Simulation summary

Cs2Hg2I5Br (P1) by HSE -> theoretical min. direct gap 3.05 eV
Co$_{7}$Nb (Fm-3m) by r²SCAN -> crystallographic density D$_{x}$ 9.10 g cm⁻³, E$_{hull}$ (compound itself excluded from the hull) 124 meV per atom, energy of cohesion 4.85 eV per atom, Fermi-level density of states 0.73 per eV per atom
HgCH$_{4}$ (P2$_{1}$/m) by r2SCAN+D4 -> net magnetization 0.0 μB/atom
HfAl$_{2}$CdS$_{6}$ (P-3m1) by r2SCAN+rVV10 -> ΔE$_{f}$ -1.3 eV per atom
Mn$_{2}$YNa$_{3}$O$_{6}$ (P-1) by r2SCAN+U+rVV10 -> ΔE$_{f}$ -2.4 eV per atom
RbIBr2 (Pa-3) by r2SCAN+rVV10 -> crystallographic density D$_{x}$ 4.05 g cm⁻³, energy of cohesion 2.38 eV per atom [experiment: RbIBr2 (orthorhombic, Pnma): density 3.84 g/cm³]
CsBaCl3 (Cmcm) by r2SCAN+rVV10 -> theoretical min. direct gap 5.78 eV
Ru$_{2}$SmSiP (P4/mmm), no spin by GGA-PBE -> crystallographic density D$_{x}$ 8.20 g cm⁻³, Fermi-level density of states 0.35 per eV per atom
AlCo$_{3}$U$_{2}$ (P6$_{3}$/mmc) by r²SCAN -> net magnetization 0.0 μB/atom
YAcO₂Cl₂ (Pmc2₁) by HSE -> theoretical E$_{g}$ 6.4 eV
simmonsite AlLiNa$_{2}$F$_{6}$ by r²SCAN -> theoretical min. direct gap 8.56 eV
vacancy-ordered double perovskite Cs2PtBr6 (Fm-3m), gap: HSE06, wavelength: 589, thickness: 500 by r2SCAN+rVV10 with independent particles and HSE06's gap, at 589 nm -> index of refraction at λ = 589 nm (if hν is below the direct bandgap) 2.24, double refraction at 589 nm (if that is longer than the direct-gap wavelength) 0.000
ThGd$_{2}$O$_{2}$S$_{3}$ (I4mm) by r²SCAN -> theoretical E$_{g}$ 1.0 eV
MoO$_{2}$F (Cmcm) by r2SCAN+rVV10 -> mean atomic volume 13 Å^3/atom
ordered Ba$_{0.5}$Ca$_{0.5}$Al$_{2}$O$_{4}$ (Imm2) by HSE -> theoretical E$_{g}$ 6.3 eV
Ca$_{3}$CCl$_{2}$ (Immm) by r2SCAN+rVV10 -> net magnetization 0.0 μB/atom
GaMgY (P-62m) by r²SCAN -> crystallographic density D$_{x}$ 4.50 g cm⁻³, E$_{hull}$ (compound itself excluded from the hull) -50 meV per atom, energy of cohesion 3.47 eV per atom, Fermi-level density of states 0.11 per eV per atom
NbKF$_{5}$ (C2/c) by r²SCAN (remark: the magnetic order is undecided) -> largest local moment 0.47 Bohr magnetons, spontaneous magnetization 0.09 T, energy gain of the FM state over the most stable alternative spin configuration 0.0 meV per magnetic atom
LuHfHO3 (P21) by r2SCAN, on the structure from r2SCAN -> ε$_{∞}$ (r2SCAN) 4.36
NaMg(SO4)F (C2/c) by DD-r2SCANH -> offset of the lowest direct gap above the band gap computed with DD-r²SCANH 0.00 eV
FeBaH$_{8}$ (Amm2) by r²SCAN -> mean atomic volume 10 Å^3/atom
VKBr$_{3}$ (P6$_{3}$/mmc) by r2SCAN+rVV10 -> largest local moment 2.47 Bohr magnetons, spontaneous magnetization 0.00 T, energy gain of the FM state over the most stable alternative spin configuration -134 meV per magnetic atom
LuOsB2 (Pnma) by r²SCAN -> ΔE$_{f}$ -0.7 eV per atom
RhAlLi$_{2}$S$_{4}$ (P2/c) by r²SCAN -> mean atomic volume 16 Å^3/atom
Mn$_{4}$Si (I4/m) by r²SCAN -> energy gain of the FM state over the most stable alternative spin configuration -208.9 meV per magnetic atom
half-Heusler SnInLi by GGA-PBE -> net magnetization 0.0 μB/atom
CrSnOsO6 (P42nm) by r2SCAN+U -> net magnetization 0.0 μB/atom
HgMoF6 (R-3) by r2SCAN+U -> ΔE$_{f}$ -2.3 eV per atom
Na$_{2}$N$_{3}$F (C2/m) by HSE -> theoretical min. direct gap 5.39 eV
PbPdRh (Pnma) by r²SCAN -> crystallographic density D$_{x}$ 13.35 g cm⁻³, energy of cohesion 4.25 eV per atom, Fermi-level density of states 0.62 per eV per atom
tetragonal SrC$_{2}$ (I4/mmm) by HSE -> theoretical min. direct gap 3.80 eV
LiKB$_{2}$O$_{3}$F$_{2}$ (R32) by HSE -> net magnetization 0.0 μB/atom